Computed values

Formula, Space group, Case, Method, Remark, Result
ZrSnS2Se2, C2, 1 + 1 superlattice, LDA, doubtful, hole mass (harmonic mean over directions) 1.155 m_e
La2ScAlO6, #123, periodic 2/2 multilayer, PBE, -, hole mass (harmonic mean over directions) 0.786 m_e
ordered ZrSi0.5Ge0.5O4, #82, -, r2SCAN, doubtful, hole mass (harmonic mean over directions) 1.532 m_e
half-Heusler TiNiGe, -, -, PBEsol, -, hole mass (harmonic mean over directions) 0.879 m_e
ordered Sn0.25Ge0.25Si0.5O2, #6, periodic 2/2 multilayer, PBE, -, hole mass (harmonic mean over directions) 1.440 m_e
InGa2N3, #44, -, r2SCAN+rVV10, -, hole mass (harmonic mean over directions) 0.246 m_e
ordered AlP0.5As0.5, #115, -, LDA, -, hole mass (harmonic mean over directions) 0.285 m_e
RbAu3PBr, P3m1, -, AM05, doubtful: the gap is so narrow that the bands may be inverted, hole mass (harmonic mean over directions) 0.351 m_e
SiGeN2O, Cm, 2 + 2 superlattice, PBE+D3(BJ), -, hole mass (harmonic mean over directions) 2.721 m_e
ordered MoTe0.5S0.5Se, #160, periodic 1/1 multilayer, PBE+D3(BJ), -, hole mass (harmonic mean over directions) 0.894 m_e; shear modulus (Hill average) 39.98 GPa; Young's modulus (Hill average) 96.79 GPa; elastic constant C11 184.0 GPa; elastic constant C12 41.53 GPa; elastic constant C13 17.83 GPa
ordered Al2Sb0.5As0.5Bi, #115, periodic 1/1 multilayer, revPBE, -, hole mass (harmonic mean over directions) 0.093 m_e
ordered In0.5Ga0.25Al0.25As0.5P0.5, #25, periodic 1/1 multilayer, GLLB-SC, -, hole mass (harmonic mean over directions) 0.201 m_e
ScCdInC2, #115, -, PBE, -, hole mass (harmonic mean over directions) 0.867 m_e
BaSrZrSnO6, Pmm2, 2 + 2 superlattice, PBE, doubtful, hole mass (harmonic mean over directions) 1.219 m_e
Al2B2N2AsP, #156, periodic 3/3 multilayer, PBEsol, doubtful: the gap is so narrow that the bands may be inverted, hole mass (harmonic mean over directions) 0.323 m_e
ferroelectric LiTaO3, #161, -, PBE, doubtful, hole mass (harmonic mean over directions) 2.116 m_e
ordered Al0.5Ga0.5P, #115, periodic 4/4 multilayer, revPBE, -, hole mass (harmonic mean over directions) 0.299 m_e
InAlGaN3, #25, periodic 2/2 multilayer, PBEsol+D3(BJ), -, hole mass (harmonic mean over directions) 0.365 m_e
MgZnSi2O6, Cm, 1 + 1 superlattice, revPBE, -, hole mass (harmonic mean over directions) 3.402 m_e
ordered In0.5Al0.5Sb0.25As0.25P0.5, #25, periodic 1/1 multilayer, LDA, doubtful, hole mass (harmonic mean over directions) 0.363 m_e
TaNbO4F2, Pmma, 2 + 2 superlattice, PBE, doubtful, hole mass (harmonic mean over directions) 1.684 m_e
ordered Cd0.5Zn0.25Hg0.25S0.5Se0.5, #160, periodic 1/1 multilayer, AM05, doubtful: the gap is so narrow that the bands may be inverted, hole mass (harmonic mean over directions) 0.136 m_e
MoWS2Se2, P-6m2, 1 + 1 superlattice, r2SCAN, -, hole mass (harmonic mean over directions) 0.719 m_e
Ag4TiSe4, #121, -, LDA, -, hole mass (harmonic mean over directions) 1.597 m_e
ordered CdS0.5Te0.25Se0.25, #6, periodic 1/1 multilayer, WC, doubtful: the gap is so narrow that the bands may be inverted, hole mass (harmonic mean over directions) 0.145 m_e
ZrSnSSe3, #156, periodic 1/1 multilayer, LDA, doubtful: the gap is so narrow that the bands may be inverted, hole mass (harmonic mean over directions) 0.458 m_e
ordered In0.75Ga0.25Te0.25Se0.25S0.5, #156, periodic 1/1 multilayer, optB86b-vdW, -, hole mass (harmonic mean over directions) 0.228 m_e
HfZrPd2Sn2, P-4m2, 2 + 2 superlattice, PBEsol, -, hole mass (harmonic mean over directions) 0.540 m_e
LaLuTa2O8, #5, periodic 1/1 multilayer, PBE, -, hole mass (harmonic mean over directions) 1.998 m_e
TaO2F, #123, -, PBE, doubtful, hole mass (harmonic mean over directions) 1.691 m_e
cubic CsSnBr3, #221, -, r2SCAN, -, hole mass (harmonic mean over directions) 0.074 m_e
BiAlO3, R3m, -, r2SCAN, -, hole mass (harmonic mean over directions) 1.374 m_e